When the HfO₂ model cluster Hf(OH)F₂-OHf(OH)₃ at the first transition state of its hafnium–oxygen bond cleavage by HF in aqueous medium (3 further explicit waters, etchant at 1 mol/L, a path on which the metal first binds the new group; at this point: Hf-F forms and H transfer) is calculated with B3LYP-D4/C-PCM, the Hf-O distance (bond to the leaving group) is 2.164 Å, the magnitude of the imaginary frequency is 54 cm-1, the Hf-F distance (forming bond) is 3.358 Å and the angle between the forming bond and the bond to the leaving group is 88 degrees. We ran ωB97X-D3(BJ) on the gas-phase ligand exchange Hf(CH3O)4 + SiH2Cl2 → Hf(CH3O)3Cl + SiH2ClOCH3 and found that its Hf-O distance (reacting bond in the first reactant) is 1.93 Å, its Hf-O Mayer bond order (reacting bond in the first reactant) is 0.98, its Hirshfeld charge on the Hf in the first reactant is 0.88 e, its Si-Cl distance (reacting bond in the second reactant) is 2.04 Å, its Si-Cl Mayer bond order (reacting bond in the second reactant) is 1.18 and its Hirshfeld charge on the Si in the second reactant is 0.35 e. When a ligand-transfer intermediate in the gas-phase reaction Hf(CH₃O)₄ + AlCl₃ → Hf(CH₃O)₃Cl + Al(CH₃O)Cl₂ (singlet state, after bond formation but before bond cleavage) is calculated with ωB97X-D3(BJ), the Hf-O distance (bond that the reaction breaks) is 2.14 Å, the Hf-O Mayer bond order (bond that the reaction breaks) is 0.50, the Al-Cl distance (bond that the reaction breaks) is 2.18 Å, the Al-Cl Mayer bond order (bond that the reaction breaks) is 0.86, the Hf-Cl distance (bond that the reaction forms) is 2.75 Å and the Hf-Cl Mayer bond order (bond that the reaction forms) is 0.31.